near-interface H interstitial in Si4O5N2/Si(001), 0.5 Å into the amorphous Si4O5N2 from interface 1, bonded to 1 Si at charge +1, bonded to 1 Si at charge -1, Fermi level at the VBM of Si, against H2 molecules; DFT-HSE06 (remark: one site in one model; a lower state of another sort isn't counted; the H stays a proton, with its electrons on the stack's own atoms; not converged with the cell's size; not checked against measurements); ΔHf (q = 0): 1.02 eV
the reaction CH3OH* → CH3* + OH* on Ru(0001); rev-vdW-DF2 (remark: not checked against measurements); surface reaction energy ΔE, each adsorbate in its own cell: -0.96 eV
amorphous phase of In-Ga-Zn-O with 1:3:6 cation stoichiometry, Zn atom (bonded to 4 O; 3.48 Å from the defect) at an O vacancy holding one H (charge -1; as H on metal; the missing O was bonded to 1 In and 2 Zn; nearest metals Zn at 1.8 Å, In at 2.1 Å, Zn at 2.8 Å, Zn at 2.8 Å and Zn at 3.0 Å); LAK on r²SCAN geometries (remark: such values missed their lab check; a learned potential made the glass; it may ionize in a larger cell; metals trap two of the electrons, and in HSE06 such forms are almost never as stable as charge +1); C_Q(⁶⁷Zn): 25.1 MHz
gaseous BeMe, name: methylberyllium; PBE0-D3(BJ)//ωB97X-D3(BJ) (remark: not checked against measurements); vertical ionization energy: 7.95 eV; IP_ad: 7.93 eV; E(neutral) − E(anion) with both at the neutral equilibrium geometry: 0.45 eV; adiabatic electron affinity: 0.49 eV; anion VDE: 0.48 eV
CsGa7 in R-3m, r²SCAN geometry; r²SCAN+SOC + Boltzmann transport with a constant relaxation time (remark: the same calculation in r2SCAN missed its lab check on Hall coefficients for a constant mean free path; a component's sign depends on the scattering that is assumed; so anisotropic that a polycrystal's value can lie far from the mean); initial slope dρ_H/dB of the ordinary Hall resistivity for B ∥ a at 295 K (negative if electron-like): -43.5 ×10⁻¹⁰ m³/C; RH (ordinary, B → 0, B ∥ c, T = 295 K, negative if electron-like): 22.3 ×10⁻¹⁰ m³/C; ordinary Hall effect (OHE) coefficient averaged over orientations at 295 K (weak field, negative for electrons): -21.5 ×10⁻¹⁰ m³/C
orthorhombic antipolar ZrO2 (space group No. 61, Pbca) containing scandium on 6.25% of its cation sites and charge-balancing oxygen vacancies on 1.56% of its O sites, on a (001) polar-phase template at +2% epitaxial strain, in its own energetically favored orientation, one Zr30Sc2O63 quasirandom configuration; r²SCAN+rVV10; CN_eff(Sc): 6.3; mean bond length of scandium atoms: 2.160 angstrom; CN_eff(Zr): 6.7; mean bond length of zirconium atoms: 2.158 angstrom; CN_eff(O): 3.4; mean bond length of oxygen atoms: 2.156 angstrom
asymmetric 35.4° grain boundary (1 -4 1)/(-11 -4 5) (Σ27) in bcc Mo; LAK + Landauer transport (remark: the same calculation in r2SCAN missed its lab check; a form of nearly equal energy has another resistance); AR: 0.996 fΩ m²; average reflection probability R for electrons incident from the (1 -4 1) grain: 54.4 %; average reflection probability R for electrons incident from the (-11 -4 5) grain: 53.5 %; G/A (Landauer): 0.5414 ×10¹⁵ S/m²
pre-reaction complex of the gas-phase reaction MoOF4 + Si(NH2)4 → Mo(OSi(NH2)3)(NH2)F4, singlet; second reactant: a molecular model of an amino group; surface modeled: silicon nitride; PBE0-D3(BJ)//ωB97X-D3(BJ) (remark: not checked against measurements); ΔH(298 K) relative to separated reactants: -66.6 kJ/mol
a-Al2O3 (7.2 OH/nm²), reaction Ru(tmm)(CO)3 → Ru(tmm)(CO)2* + CO (Ru(tmm)(CO)3 = tricarbonyl(trimethylenemethane)ruthenium) at a full inhibitor layer of acetylacetone (enol) (bound by Hacac + OH* → C5H7O2* + H2O; 3.6 per nm²), less one molecule per cell,, A = 1.11 nm² per cell; ωB97M-V//r²SCAN+rVV10 (remark: not checked against measurements; one patch of a glass that a learned potential made; the slab has a lower form); final-state energy with products adsorbed, relative to reactants at infinite separation: 1.05 eV; ΔE, separated reactants → separated products: 1.14 eV
OH-terminated α-cristobalite SiO2(101) bearing 4.9 single Si–OH groups per square nanometer, Si atom (in C2H8NSi; bonded to 2 H and N, and to O of the surface) of the adsorbed product of the step O-SiH(NMe2)2* → O-SiH2(NMe2)* + MeN=CH2 (earlier: SiH(NMe2)3 binds at O-H and loses NMe2 as HNMe2), at a coverage of 0.61/nm²; PBEsol ΔSCF on r²SCAN+rVV10 geometries (remark: not checked against measurements; the product may have lower forms); core-level Si 2p3/2 binding-energy shift (relative to Si bonded to H and 3 N in gaseous SiH(NMe2)3): 1.36 eV
silicon substituted for aluminum at the symmetrical Σ11 (113)[1-10] tilt boundary in Al3Sc with the L1_2 structure, one impurity atom per 1.11 nm²; DFT-PBEsol (remark: not checked against measurements); change in ideal work of separation per segregant atom, Rice-Wang thermodynamic model, segregant at its most favourable site on either fracture surface (negative if embrittling): -0.45 eV
fragmentation of BaH into barium and hydrogen atoms in the vapor phase; r²SCAN-D4//ωB97X-D3(BJ) (remark: not checked against measurements); bond dissociation energy (BDE) at 0 K: 2.42 eV
MoOCl4 adsorbed on amorphous HfO2 with 6.7 OH per nm², coverage 0.84 per nm², reacted: split into MoOCl3 (on O) and Cl (on Hf), 1 Mo-Cl bond opened; ωB97M-V//r²SCAN+rVV10 (remark: not checked against measurements; one small patch, and a learned potential made the glass; other products may be lower); reaction energy for chemisorption from the gas, with reaction at the surface (negative = exothermic): -2.30 eV
heavily magnesium-doped InAs (F-43m, 1.1×10²¹ dopant atoms/cm³ on 6.25% of the indium sites), periodic dopant array, charge state q = 0, cell fixed to the undoped r2SCAN+rVV10 lattice, no SOC; LAK on r²SCAN geometries (remark: the same calculation in HSE06 missed its lab check); absorption-edge blueshift: 0.654 eV; optical effective mass of holes m*_opt: 0.545 mₑ; bare plasma energy: 1.68 eV
β-trisilicon tetranitride, Ti dopant on a Si site paired with a N vacancy defect, charge -2, spin 1/2, on the N site with 3 Si at a mean 1.74 Å, about Cs symmetry, nucleus: Si with 4 N at 1.67 to 1.76 Å, 3.2 Å from the atom with the most spin, mean of 2 alike; PBEsol on HSE06 geometries; net unpaired spin inside the atomic Voronoi polyhedron: 0.001 electrons
LaNi4Si in Cmmm, r2SCAN structure, axes c < a < b; r²SCAN + Boltzmann transport with a constant mean free path (remark: this method missed its lab check); initial slope dρ_H/dB of the ordinary Hall resistivity for B ∥ a at 295 K (negative if electron-like): -0.711 ×10⁻¹⁰ m³/C; ordinary Hall coefficient R0 at 295 K in a weak field parallel to b (negative for electron-like carriers): 0.249 ×10⁻¹⁰ m³/C; RH (ordinary, B → 0, B ∥ c, T = 295 K, negative if electron-like): -2.80 ×10⁻¹⁰ m³/C; ordinary Hall effect (OHE) coefficient averaged over orientations at 295 K (weak field, negative for electrons): -1.09 ×10⁻¹⁰ m³/C
hafnon (hafnium orthosilicate), Hf vacancy defect paired with interstitial H, charge state -1, C1 symmetry; HSE06 at r²SCAN's lattice (remark: further local modes may be missing); bond length r(H–O) in the defect centre: 0.974 angstrom; H...O separation between the hydrogen of the defect and the closest acceptor it points towards: 2.1 angstrom; oxygen–oxygen bond distance in the defect centre: 1.448 angstrom
HfAl2O5 in the amorphous state, reaction Al-O + NH3 → Al-NH2 + H-O of one molecule with one Al-O bond, local environment of one typical 1.79 Å bond: 4 O around the attacked Al, 1 Al and 2 Hf around the leaving O, whose remaining bonds make 120° and 128° with that bond; r²SCAN+rVV10 (remark: barely checked against measurements; a learned potential made the glass; other bonds change too; probably about 0.2 eV too low, to judge by coupled cluster on molecules; the search is unsure in glasses with a metal; includes the molecule's move from another atom, where it may react more easily; the attacked bond doesn't fully break; a higher saddle may lie on the way); ΔE‡ relative to the molecule's lowest minimum beside the bond: 2.58 eV
reaction of NbF5 with Si2H6 to form Nb(SiH3)F4 and SiH3F in the gas phase; transition-state theory with Eckart tunneling on r²SCAN-D4//ωB97X-D3(BJ) (remark: not checked against measurements; part of the path wasn't followed, so the barrier may be higher); log10 of the high-pressure-limit rate constant (cm³ molecule⁻¹ s⁻¹) at 100 °C: -27.6; log10 of the high-pressure-limit rate constant (cm³ molecule⁻¹ s⁻¹) at 200 °C: -24.8; log10 of the high-pressure-limit rate constant (cm³ molecule⁻¹ s⁻¹) at 300 °C: -23.0; log10 of the high-pressure-limit rate constant (cm³ molecule⁻¹ s⁻¹) at 400 °C: -21.7
low-density a-InGaZnO4 (ρ = 5.24 g/cm³), Ga atom (bonded to 4 O at 1.82 to 1.95 Å), defect-free quenched configuration #1; r²SCAN with semicore states (remark: such values missed their lab check; a learned potential made the glass); nuclear quadrupole coupling constant C_Q of ⁷¹Ga: 25.0 MHz
P_Se point defect in unsupported puckered 2D SnSe; dielectric-dependent range-separated hybrid r²SCAN (remark: a shallow level, mostly set by the cell's size; depends on the cell's size; such values missed their lab check); charge-state transition level (0/-) referenced to the VBM: 0.55 eV; charge-state transition level (0/-) under the CBM: 1.64 eV; (0/-1) transition level referenced to vacuum: -4.53 eV
the reaction SiH2N(C(CH3)(NCH3))(CH3)* → SiHN(C(CH3)(NCH3))(CH3)* + H* on Ir(111); harmonic transition-state theory on RPBE//rev-vdW-DF2 (remark: the saddle is mainly another motion than the bond's breaking); log10(k1/s⁻¹), forward step, T = 200 °C: 12.7; log10(k1/s⁻¹), forward step, T = 300 °C: 12.7; log10(k1/s⁻¹), forward step, T = 400 °C: 12.7; log10 of the backward rate constant in site⁻¹ s⁻¹ at 300 °C and unit coverages: 2.3
initially bare TiN(100), then modified (N replaced by 2 O: 8.4 per nm²), recoil ejection of O from the surface, O knocked outward at 0° to the surface normal, no atom higher, 2 O-Ti bonds to the substrate, 0.71 nm² supercell at 0 K; r²SCAN molecular dynamics (remark: not checked against measurements); minimum recoil energy for ejection: 10.6 eV; ratio of the threshold recoil energy Tth to the fixed-atom removal energy E_rem: 1.15
amorphous phase of In-Ga-Zn-O with 10:1:1 cation stoichiometry, O atom (bonded to 3 In and 1 Zn; 3.56 Å from the defect) (the higher in shift of 2 such) at an O vacancy (charge +2; the missing O was bonded to 3 In; nearest metals In at 2.4 Å, In at 2.6 Å, In at 2.9 Å, In at 2.9 Å and Zn at 3.2 Å); DFT-r2SCAN (remark: not checked against measurements; a learned potential made the glass; without the cell's charged background, about 0.2 eV higher per unit of positive charge; with the core hole its sign may differ); ΔEB(O 1s, initial state) with respect to the pristine-film O average: 0.45 eV; ΔEB(O 1s, initial state) with respect to the same site in the defect-free cell: 0.08 eV
reaction Ti(N(CH3)2)3* → Ti(N(CH3)2)2* + N(CH3)2* on Si-terminated TiSi(210) (axes b < c < a); RPBE//rev-vdW-DF2; barrier height from the adsorbed reactant to the transition state: 0.66 eV
freestanding Hf0.5Zr0.5O2 membrane with (001) faces and 6 cation layers, derived from the polar oIII polymorph (Pca2_1), polar along c, Hf and Zr ordered in alternate layers, positive face with 4 adsorbed H2O minus 1 H⁺, negative face with 4 adsorbed H2O plus 1 H⁺, all per 26 Å²; r²SCAN+rVV10 (remark: not checked against measurements); average metal–oxygen bond distance for O bonded to 2 cations at the positively poled surface: 2.01 angstrom; mean Bader charge qB of μ_2-O at the surface on the positive side of the polarization: -1.29 e; avg. OH–cation bond length (CN 2, positive polar face): 2.18 angstrom; avg. Bader partial charge of OH (bound to 2 cations, positive polar surface): -0.69 e; mean Bader charge of H2O bound to no cations (at the polarization's positive face): 0.00 e
bare C54-phase TiSi2(001), Ta atom (in C12H29N3Ta; bonded to 3 N, and to 2 Si and Ti of the surface) of reacted Ta(NtBu)(NEt2)3 (split into C12H29N3Ta (on Si and Ti) and C4H10N (on Si and Ti)), at a coverage of 0.64/nm²; r²SCAN on r²SCAN+rVV10 geometries (remark: the thin slab distorts; the surface is metastable, as it has a lower form; other products may be lower); ground-state Bader charge of Ta: 1.87 e; Bader charge on Ta in the core-hole state, including the charge of the hole: 1.41 e; core-hole-induced increase in the adsorbate's Bader electron count (overestimates CT): 1.08
polar orthorhombic (space group No. 29) HfO2 with Zr on 75% of cation sites, the dopants arranged to fill adjacent cation planes normal to c in turn, unclamped Zr24Hf8O64 supercell, homogeneous polarization inversion via centrosymmetric Pbcm, O shifting across the cation planes; r²SCAN+rVV10 (remark: not checked against measurements); ferroelectric switching barrier: 138.9 meV per formula unit; total energy change on polarization reversal with the dopant configuration frozen: 0.0 meV per formula unit; spontaneous polarization Ps (half the switched charge along c): 66.9 μC cm⁻²
a single Mo adatom on Cu(111) with W in a quarter of its top layer; RPBE (remark: not checked against measurements; the search for paths was incomplete; a lower site may have been missed; the adatom is metastable, as it's lower once it enters or rearranges the surface; it may sink or react before it hops; a saddle lies slightly off the traced path; functionals disagree on its spin; the added element's arrangement is assumed); lowest-barrier direction's hop activation energy: 0.527 eV
gaseous Bi(SH)2⁺, singlet, cation of: bis(sulfanyl)bismuth; ωB97X-D3(BJ); E_ZPE: 0.532 eV; harmonic wavenumber of the lowest-frequency vibration: 120 cm⁻¹; highest harmonic frequency ω_max: 2728 cm⁻¹
interstitial F at the coherent interface of C54 TiSi2(001) with O-terminated α-quartz SiO2(0001), solute coverage of one atom per 0.59 nm², surface unit cells matched 1:1, relative rotation 0.1°, -2.9% and -3.4% strain on SiO2, a < b < c setting; DFT-r2SCAN (remark: not checked against measurements; an idealized interface, with no sites tried inside the SiO2; the host has moments that may be an artifact; the conductor would break within itself first; the fracture surfaces are metastable; the bare oxygen-rich face may have a lower form); ΔEFS of an interstitial solute, bulk TiSi2 site to TiSi2 fracture surface (negative if bound): -4.93 eV
isolated neutral He–Rb atom pair, spin treatment: unrestricted, state: lowest found; scalar-relativistic r²SCAN; excess of α over β electrons at an interatomic distance of 1.3 Å: 1; excess of α over β electrons at an interatomic distance of 1.4 Å: 1; excess of α over β electrons at an interatomic distance of 1.5 Å: 1; excess of α over β electrons at an interatomic distance of 1.6 Å: 1; excess of α over β electrons at an interatomic distance of 1.8 Å: 1; excess of α over β electrons at an interatomic distance of 2 Å: 1